Simulation summary

According to PBE0-D3(BJ)//ωB97X-D3(BJ), the reactant-side complex (gas-phase oxidative addition, PtCl2(CO) + CH3CH2I → Pt(C2H5)Cl2I(CO)) (singlet) (remark: not checked against measurements) has an enthalpy at 298 K with respect to the infinitely separated reactants of -129.5 kJ/mol.
At the PW6B95-D3(BJ)//ωB97X-D3(BJ) level, the product complex of the gas-phase ligand exchange NiCp2 + AlCl3 → NiCpCl + AlCpCl2 (triplet) (remark: not checked against measurements) shows an enthalpy at 298 K with respect to the infinitely separated reactants of -74.6 kJ/mol.
At the r2SCAN-D4//ωB97X-D3(BJ) level, the product complex of the gas-phase ligand exchange Ir(acac)(cod) + Si2H6 → IrH(cod) + CH3C(O)CHC(CH3)OSiH2SiH3 (singlet; acac: acetylacetonate, cod: 1,5-cyclooctadiene) (remark: not checked against measurements) shows an enthalpy at 298 K with respect to the infinitely separated reactants of -85.8 kJ/mol.
At the r2SCAN-D4//ωB97X-D3(BJ) level, the reactant complex of the gas-phase abstraction CuI + CH3 → Cu + CH3I (doublet) (remark: not checked against measurements) shows an enthalpy at 298 K with respect to the infinitely separated reactants of -140.4 kJ/mol.
According to PBE0-D3(BJ)//ωB97X-D3(BJ), the product complex of the gas-phase reaction Si(CH3)3(NHSi(CH3)3) + SiF(OH)(OSiH3)2 → Si(CH3)3(OSiF(OSiH3)2) + Si(CH3)3(NH2) (singlet; second reactant: a molecular model of a silanol beside a fluoride; surface modeled: silica) (remark: not checked against measurements) has an enthalpy at 298 K with respect to the infinitely separated reactants of -88.6 kJ/mol.
According to PW6B95-D3(BJ)//ωB97X-D3(BJ), the reactant complex of the gas-phase reaction Hf(MeCp)2(CH3)2 + Si(O)(OSiH3)2 → Hf(OSi(CH3)(OSiH3)2)(MeCp)2(CH3) (singlet; second reactant: a molecular model of a silanone, which is an Si=O; surface modeled: silica) (remark: not checked against measurements) has an enthalpy at 298 K with respect to the infinitely separated reactants of -109.9 kJ/mol.
According to PW6B95-D3(BJ)//ωB97X-D3(BJ), the GaH(CH3)2···Al(CH3)3 product complex formed by gas-phase ligand exchange between Ga(CH3)3 and AlH(CH3)2 (singlet) (remark: not checked against measurements) has an enthalpy at 298 K with respect to the infinitely separated reactants of -101.3 kJ/mol.
According to r2SCAN-D4//ωB97X-D3(BJ), the AlH(CH3)Cl···AlH2(CH3) product complex formed by gas-phase ligand exchange between Al(CH3)2Cl and AlH3 (singlet) (remark: not checked against measurements) has an enthalpy at 298 K with respect to the infinitely separated reactants of -142.6 kJ/mol.
According to PW6B95-D3(BJ)//ωB97X-D3(BJ), the reactant complex of the gas-phase protolysis NbF5 + HN(CH3)2 → Nb(N(CH3)2)F4 + HF (singlet) (remark: not checked against measurements) has an enthalpy at 298 K with respect to the infinitely separated reactants of -130.0 kJ/mol.
At the PBE0-D3(BJ)//ωB97X-D3(BJ) level, the product complex of the gas-phase ligand exchange Cu(Me-amd) + Si2H6 → CuH + CH3NC(CH3)N(CH3)SiH2SiH3 (singlet; Me-amd: N,N'-dimethylacetamidinate) (remark: not checked against measurements) shows an enthalpy at 298 K with respect to the infinitely separated reactants of -151.9 kJ/mol.
According to PW6B95-D3(BJ)//ωB97X-D3(BJ), the reactant complex of the gas-phase abstraction Ru(EtCp)2 + OH → Ru(cyclo[C(CHCH3)CHCHCHCH])(EtCp) + H2O (doublet) (remark: not checked against measurements) has an enthalpy at 298 K with respect to the infinitely separated reactants of -22.0 kJ/mol.
According to r2SCAN-D4//ωB97X-D3(BJ), the Al(CH3)ClI···Al(CH3)I2 product complex formed by gas-phase ligand exchange between Al(CH3)2Cl and AlI3 (singlet) (remark: not checked against measurements) has an enthalpy at 298 K with respect to the infinitely separated reactants of -123.3 kJ/mol.
According to r2SCAN-D4//ωB97X-D3(BJ), the reactant complex of the gas-phase abstraction ScCl3 + SiCl3 → ScCl2 + SiCl4 (doublet) (remark: not checked against measurements) has an enthalpy at 298 K with respect to the infinitely separated reactants of -66.2 kJ/mol.
According to PBE0-D3(BJ)//ωB97X-D3(BJ), the TaHBr4···AlH2Br product complex formed by gas-phase ligand exchange between TaBr5 and AlH3 (singlet) (remark: not checked against measurements) has an enthalpy at 298 K with respect to the infinitely separated reactants of -168.0 kJ/mol.
According to PBE0-D3(BJ)//ωB97X-D3(BJ), the reactant complex of the gas-phase oxidative addition RhCp + NH3 → RhH(NH2)Cp (triplet) (remark: not checked against measurements) has an enthalpy at 298 K with respect to the infinitely separated reactants of -105.4 kJ/mol.
According to PBE0-D3(BJ)//ωB97X-D3(BJ), the gas-phase adduct of Al(CH3)2Cl with N2H4 preceding protonolysis to Al(NH2NH)(CH3)2 and HCl (singlet) (remark: not checked against measurements) has an enthalpy at 298 K with respect to the infinitely separated reactants of -123.4 kJ/mol.
According to r2SCAN-D4//ωB97X-D3(BJ), the product complex of the gas-phase silylation Rh(CH2CHCHCH2)Cp + SiH4 → Rh(CH2CHCHCH2)(SiH3) + CpH (singlet) (remark: not checked against measurements) has an enthalpy at 298 K with respect to the infinitely separated reactants of -6.6 kJ/mol.
According to r2SCAN-D4//ωB97X-D3(BJ), the product complex of the gas-phase protolysis Ir(C2H4)2Cp + CH3OH → Ir(C2H4)2(CH3O) + CpH (singlet) (remark: not checked against measurements) has an enthalpy at 298 K with respect to the infinitely separated reactants of 59.7 kJ/mol.
According to r2SCAN-D4//ωB97X-D3(BJ), the complex formed between MoOF4 and SiH3OH in the gas phase before they react to yield MoO(OSiH3)F3 and HF (singlet; second reactant: a molecular model of a lone silanol, in its smallest model; surface modeled: silica) (remark: not checked against measurements) has an enthalpy at 298 K with respect to the infinitely separated reactants of -61.9 kJ/mol.
At the ωB97M-V//ωB97X-D3(BJ) level, the pre-reaction adduct of MoO2Br2 and SiH3NHSiH3 on the gas-phase pathway to MoO(N(SiH3)2)(OH)Br2 (singlet; second reactant: a molecular model of an imide bridge; surface modeled: silicon nitride) (remark: not checked against measurements) shows an enthalpy at 298 K with respect to the infinitely separated reactants of -35.7 kJ/mol.
According to PBE0-D3(BJ)//ωB97X-D3(BJ), an intermediate of the gas-phase oxidative addition RhCl(CO) + SiH4 → RhH(SiH3)Cl(CO) (triplet, with both the old and the new bonds, off the path) (remark: not checked against measurements) has an enthalpy at 298 K with respect to the infinitely separated reactants of -58.5 kJ/mol.
At the ωB97M-V//ωB97X-D3(BJ) level, the reactant-complex minimum on the gas-phase potential energy surface for the protolysis NbCl5 + (CH3)2NNH2 → Nb(CH3N(CH3)NH)Cl4 + HCl (singlet) (remark: not checked against measurements) shows an enthalpy at 298 K with respect to the infinitely separated reactants of -107.8 kJ/mol.
At the PW6B95-D3(BJ)//ωB97X-D3(BJ) level, the complex formed between CH3CH2OH and Si(OH)(OSiH3)3 in the gas phase before they react to yield H2O and Si(OSiH3)3(OCH2CH3) (singlet; second reactant: a molecular model of a lone silanol; surface modeled: silica) (remark: not checked against measurements) shows an enthalpy at 298 K with respect to the infinitely separated reactants of -35.3 kJ/mol.
According to PBE0-D3(BJ)//ωB97X-D3(BJ), the prereaction complex for the addition WOF4(g) + N2H4(g) → W(NH2NH)(OH)F4(g) (singlet) (remark: not checked against measurements) has an enthalpy at 298 K with respect to the infinitely separated reactants of -76.9 kJ/mol.
At the PBE0-D3(BJ)//ωB97X-D3(BJ) level, the reactant-side complex (gas-phase oxidative addition, CuCl + HCl → CuHCl2) (singlet) (remark: not checked against measurements) shows an enthalpy at 298 K with respect to the infinitely separated reactants of -81.3 kJ/mol.
At the PW6B95-D3(BJ)//ωB97X-D3(BJ) level, an intermediate of the gas-phase ligand exchange Pt(CH2CHCH2)2 + SiH2Cl2 → Pt(CH2CHCH2)Cl + SiH2ClCH2CHCH2 (singlet, whose only reacting bonds are the old Pt-C and the new Pt-Cl) (remark: not checked against measurements) shows an enthalpy at 298 K with respect to the infinitely separated reactants of 36.4 kJ/mol.
According to PW6B95-D3(BJ)//ωB97X-D3(BJ), the NbHI4···AlH2I product complex formed by gas-phase ligand exchange between NbI5 and AlH3 (singlet) (remark: not checked against measurements) has an enthalpy at 298 K with respect to the infinitely separated reactants of -182.4 kJ/mol.
At the PW6B95-D3(BJ)//ωB97X-D3(BJ) level, the entrance complex for the ZrF3 + CH3F abstraction channel of the gas-phase ZrF4 + CH3 reaction (doublet) (remark: not checked against measurements) shows an enthalpy at 298 K with respect to the infinitely separated reactants of -20.0 kJ/mol.
According to PBE0-D3(BJ)//ωB97X-D3(BJ), the reactant complex of the gas-phase abstraction Cu(iPr-amd) + Cl → Cu(CH3CH(CH3)NC(CH3)NC(CH3)CH3) + HCl (doublet; iPr-amd: N,N'-diisopropylacetamidinate) (remark: not checked against measurements) has an enthalpy at 298 K with respect to the infinitely separated reactants of -343.1 kJ/mol.
At the r2SCAN-D4//ωB97X-D3(BJ) level, the TaCl4I···AlClI2 product complex formed by gas-phase ligand exchange between TaCl5 and AlI3 (singlet) (remark: not checked against measurements) shows an enthalpy at 298 K with respect to the infinitely separated reactants of -77.5 kJ/mol.
According to r2SCAN-D4//ωB97X-D3(BJ), the Ti(CH3)F3···Al(CH3)2F product complex formed by gas-phase ligand exchange between TiF4 and Al(CH3)3 (singlet) (remark: not checked against measurements) has an enthalpy at 298 K with respect to the infinitely separated reactants of -126.1 kJ/mol.
According to PW6B95-D3(BJ)//ωB97X-D3(BJ), the product complex of the gas-phase ligand exchange NbCl5 + AlH3 → NbHCl4 + AlH2Cl (singlet) (remark: not checked against measurements) has an enthalpy at 298 K with respect to the infinitely separated reactants of -173.6 kJ/mol.